Simulation summary

DFT-r2SCAN run on SrCaPdSi3 (Fmmm) finished: unscreened Drude plasma frequency ħω_p = 3.28 eV, minimum unscreened plasma energy over polarizations = 1.95 eV, lowest plasmon excitation energy = 13.66 eV, solar absorptance at zero transmittance = 56 %, visible light transmittance of a 10 nm film = 42 %, width of the photon-energy range with hyperbolic dispersion = 0.00 eV
DFT-r2SCAN run on Hf5N4 (R-3m) finished: unscreened Drude plasma frequency ħω_p = 3.60 eV, minimum unscreened plasma energy over polarizations = 3.49 eV, lowest plasmon excitation energy = 18.96 eV, plasmonic figure of merit −ε′/ε″ at 633 nm = 1.0, solar absorptance at zero transmittance = 31 %, visible light transmittance of a 10 nm film = 32 %
DFT-r2SCAN run on Nb14WIn (P4/mmm) finished: unscreened Drude plasma frequency ħω_p = 5.11 eV, lowest plasmon excitation energy = 20.90 eV, plasmonic figure of merit −ε′/ε″ at 633 nm = 0.48, solar absorptance at zero transmittance = 32 %, visible light transmittance of a 10 nm film = 21 %, width of the photon-energy range with hyperbolic dispersion = 0.00 eV
DFT-r2SCAN run on Ca3PdPt2 (Cmmm) finished: unscreened Drude plasma frequency ħω_p = 3.80 eV, minimum unscreened plasma energy over polarizations = 3.54 eV, lowest plasmon excitation energy = 10.30 eV, plasmonic figure of merit −ε′/ε″ at 633 nm = 1.1, solar absorptance at zero transmittance = 32 %, visible light transmittance of a 10 nm film = 38 %
DFT-r2SCAN run on La2Ir3GaAl4 (P-4m2) finished: unscreened Drude plasma frequency ħω_p = 3.98 eV, minimum unscreened plasma energy over polarizations = 2.66 eV, lowest plasmon excitation energy = 14.88 eV, plasmonic figure of merit −ε′/ε″ at 633 nm = 0.16, solar absorptance at zero transmittance = 40 %, visible light transmittance of a 10 nm film = 26 %
DFT-r2SCAN run on Sc2CuZn (P4/mmm) finished: unscreened Drude plasma frequency ħω_p = 4.67 eV, minimum unscreened plasma energy over polarizations = 4.22 eV, lowest plasmon excitation energy = 13.16 eV, plasmonic figure of merit −ε′/ε″ at 633 nm = 0.02, solar absorptance at zero transmittance = 46 %, visible light transmittance of a 10 nm film = 39 %
DFT-r2SCAN run on TiW (P2_1/m) finished: unscreened Drude plasma frequency ħω_p = 4.10 eV, minimum unscreened plasma energy over polarizations = 3.55 eV, lowest plasmon excitation energy = 15.16 eV, plasmonic figure of merit −ε′/ε″ at 633 nm = 0.10, solar absorptance at zero transmittance = 37 %, visible light transmittance of a 10 nm film = 25 %
DFT-r2SCAN run on HfTiNb (C2/m) finished: unscreened Drude plasma frequency ħω_p = 3.99 eV, minimum unscreened plasma energy over polarizations = 3.10 eV, lowest plasmon excitation energy = 13.05 eV, plasmonic figure of merit −ε′/ε″ at 633 nm = 0.23, solar absorptance at zero transmittance = 37 %, visible light transmittance of a 10 nm film = 24 %
DFT-r2SCAN run on SrNiPdAs2 (P4/nmm) finished: unscreened Drude plasma frequency ħω_p = 4.02 eV, minimum unscreened plasma energy over polarizations = 1.52 eV, lowest plasmon excitation energy = 15.40 eV, plasmonic figure of merit −ε′/ε″ at 633 nm = 0.69, solar absorptance at zero transmittance = 42 %, visible light transmittance of a 10 nm film = 50 %
r2SCAN+rVV10 run on Sn4TeSe4 (I4/m) finished: unscreened Drude plasma frequency ħω_p = 3.67 eV, minimum unscreened plasma energy over polarizations = 3.49 eV, lowest plasmon excitation energy = 15.86 eV, solar absorptance at zero transmittance = 51 %, visible light transmittance of a 10 nm film = 17 %, width of the photon-energy range with hyperbolic dispersion = 0.00 eV
DFT-r2SCAN run on Sc3SiC (Cmcm) finished: unscreened Drude plasma frequency ħω_p = 2.90 eV, minimum unscreened plasma energy over polarizations = 1.34 eV, lowest plasmon excitation energy = 16.28 eV, solar absorptance at zero transmittance = 54 %, visible light transmittance of a 10 nm film = 33 %, width of the photon-energy range with hyperbolic dispersion = 0.18 eV
r2SCAN+U run on Ba2CeFeO6 (Fm-3m) finished: unscreened Drude plasma frequency ħω_p = 2.13 eV, lowest plasmon excitation energy = 1.03 eV, width Δ(ħω) of the transparency band above the plasmon = 0.01 eV, solar absorptance at zero transmittance = 78 %, visible light transmittance of a 10 nm film = 84 %, average interband contribution to Im(ε) in the 800–2500 nm range = 1.8